Calculations on TiCl2 [Fm-3m] with DFT-PBEsol yield a largest spin moment on one atom of 1.548 μB.

Calculations on Ge5Se4Te [C2/m] with PET-OMat-S (machine-learned potential) yield an energy of formation of -0.17 eV/atom.

Calculations on bismuth antimonate [P1̄] (under 5 GPa) with DFT-PBE yield a calculated smallest direct gap of 2.016 eV.

Calculations on BaSrRu2O6 [Imm2] (+1% biaxial strain in the (001) plane) with DFT-PBE yield a density of states within about 0.2 eV of the Fermi level of 0.383 states/eV per atom, a spin polarisation near the Fermi level of -43.99 %, a largest spin moment on one atom of 1.336 μB, an energy relative to the unstrained cell of 1.960 meV/atom and a mean in-plane stress, positive in tension of 2.654 GPa.

With DFT-PBEsol, we obtain for Au3CdSn [P3m1] (+1.2% shear strain between [11-20] and [0001]) a calculated band gap of 0.00 eV.

With DFT (r2SCAN), we obtain for Sb₂RuFeO₆ [C2/m] a density of states within about 0.2 eV of the Fermi level of 0.337 states/eV per atom, a spin polarisation near the Fermi level of -82.84 % and a largest spin moment on one atom of 3.878 μB.

With GFN1-xTB (tight binding), we obtain for HfZr2TiSe8 [P2/m] (+1% biaxial strain in the (100) plane) a density of states within about 0.4 eV of the Fermi level of 0.780 states/eV per atom.

With revPBE, we obtain for LaPtNiSi₂ [I4mm] a volume of 17.9 Å³/atom.

With DFT-PBEsol, we obtain for GaAlNP [Pmm2] an energy of formation of -0.52 eV/atom.

Calculations on AgAl5Te8 [F-43m] with optB88-vdW (remark: doubtful: it includes the strain energy of another functional's geometry) yield an energy of formation of -0.38 eV/atom.

Calculations on AgCuIn [Cm] with DFT-PBEsol yield a volume of 16.4 Å³/atom.

With DFT-PBE, we obtain for LaCoNi₂B [Imma] a lattice constant a of 4.888 Å, a lattice constant b of 7.150 Å and a lattice constant c of 8.223 Å.

With DFT-PBEsol, we obtain for MnFeCo2Ni4 [Pmm2] (+1.2% uniaxial strain along [001]) a volume of 10.7 Å³/atom.

Calculations on HfTiN₂ [C2/m] (+2.4% biaxial strain parallel to (001), zero out-of-plane strain) with r2SCAN+rVV10 yield a calculated band gap of 0.00 eV.

With DFT-PBE, we obtain for a sheet of VSnSe₄ (remark: doubtful) a spin polarisation near the Fermi level of 50.83 % and a largest spin moment on one atom of 0.852 μB.

With PET-MAD-S 1.6 (machine-learned potential), we obtain for Ta₂NbWS₈ [P2/m] a lowest optical phonon at the zone centre (negative if imaginary) of 74.57 cm⁻¹.

Calculations on Sr₂ZrTiO₆ [P4mm] with SevenNet-0 (machine-learned potential) yield a volume of 13.7 Å³/atom.

With DFT (r2SCAN), we obtain for Al₂TaNbN₄O₂ [P1] ((001) in-plane biaxial strain of -1%) a calculated smallest direct gap of 3.286 eV.

With PET-OMat-S (machine-learned potential), we obtain for MnCoPt₆ [P4/mmm] ([001], [100] shear strain component = +4.5%) an energy relative to the unstrained cell of 9.451 meV/atom and a shear stress of 4.584 GPa.

With DFT-PBEsol, we obtain for HfO2 [P42/nmc] (+2% uniaxial strain along [001], other dimensions held) a static permittivity of 97.8. Measurements on unstrained HfO2 (phase not stated) find a static permittivity of 21 (approximate value).

Calculations on AlBAs₂ [C2/m] with rev-vdW-DF2 yield a density of states within about 0.4 eV of the Fermi level of 0.103 states/eV per atom.

With DFT (r2SCAN), we obtain for Ru₃IrO₈ [C2/m] ((001) in-plane biaxial strain of -1.5%) a density of states within about 0.4 eV of the Fermi level of 0.496 states/eV per atom, an energy relative to the unstrained cell of 4.830 meV/atom and a mean in-plane stress, positive in tension of -4.784 GPa.

With r2SCAN+D3(BJ), we obtain for WNbSe₂Te₂ [P6̄m2] an energy of formation of -0.49 eV/atom.

With SevenNet-l3i5 (machine-learned potential), we obtain for TiWGa6 [C2/m] (remark: doubtful: it relaxed to a cell whose proportions differ from the given one's by over 8%) a volume of 15.5 Å³/atom.